According to r2SCAN meta-GGA, a neutral S vacancy in BaSO4 (Pnma) (48-atom cell, from the pure elements) has a defect formation energy of 13.82 eV. At the r2SCAN meta-GGA level, a neutral Al vacancy in Ti2NiAl (I4/mmm) (32-atom cell, from the pure elements) shows a defect formation energy of 3.54 eV. According to r2SCAN meta-GGA, the neutral point defect V_Ni in Au7Ni (Fm-3m) (32-atom cell, Ni-rich) has a defect formation energy of -0.03 eV. At the DFT (PBEsol) level, the neutral point defect P_N (site 5 of 7) in Al2Ga6N7P (P3m1) (48-atom cell, from the pure elements) shows a defect formation energy of 2.28 eV. According to HSE06 hybrid DFT, the neutral point defect V_As (next to 2 Al and 2 In) in Al2As7Ga2In3 (I-4m2) (28-atom cell, from the pure elements) (remark: doubtful: it includes the strain energy of another functional's geometry) has a defect formation energy of 3.36 eV. At the DFT-LDA level, a neutral Te vacancy (site 2 of 2) in Zn5S3Te2 (Cm) (30-atom cell, from the pure elements) (remark: doubtful: it includes the strain energy of another functional's geometry) shows a defect formation energy of 2.99 eV. According to PBEsol+D3(BJ), the neutral point defect V_Ca in Ca3InN3 (P6_3/m) (28-atom cell, from the pure elements) (remark: doubtful: it includes the strain energy of another functional's geometry) has a defect formation energy of 5.37 eV. At the r2SCAN+SOC level, a neutral Au vacancy (site 2 of 2) in Pd12Au3Bi (P4/mmm) (32-atom cell, from the pure elements) (remark: doubtful: it includes the strain energy of another functional's geometry) shows a defect formation energy of 1.63 eV. According to DFT (PBEsol), a neutral Se vacancy (next to 3 Ba, 1 Pb and 2 Sr) in Ba2SrPbSe4 (P2/m) (32-atom cell, from the pure elements) has a defect formation energy of 4.03 eV. At the r2SCAN meta-GGA level, the neutral point defect V_O (4-fold site) in O3PtSr (Cmcm) (30-atom cell, from the pure elements) (remark: doubtful) shows a defect formation energy of 2.81 eV. According to r2SCAN meta-GGA, the neutral point defect V_Sn (site 1 of 3) in Au3CuNi2Sn6 (P-3m1) (36-atom cell, from the pure elements) has a defect formation energy of 1.32 eV. According to DFT-LDA, the neutral point defect V_Zr (site 2 of 4) in CaO12Pb3Zr4 (P1) (40-atom cell, from the pure elements) (remark: doubtful: it includes the strain energy of another functional's geometry) has a defect formation energy of 13.34 eV. At the SevenNet-l3i5 (machine-learned potential) level, a neutral Ti-on-Al antisite in Ti2ZnAl (P4/mmm) (32-atom cell, from the pure elements) shows a defect formation energy of 1.11 eV. At the PET-OMAD-S (machine-learned potential) level, the neutral point defect Ag_Sn (5-fold site) in Ag4Ba2BiSn3 (P-4m2) (30-atom cell, from the pure elements) shows a defect formation energy of 0.99 eV. At the r2SCAN+rVV10 level, the neutral point defect Ga_i in CaGa4Ti2 (I4/mmm) (28-atom cell, from the pure elements) shows a defect formation energy of 2.56 eV. At the r2SCAN meta-GGA level, a neutral Fe vacancy in Cu3FeSe4 (P-43m) (32-atom cell, from the pure elements) shows a defect formation energy of 2.57 eV.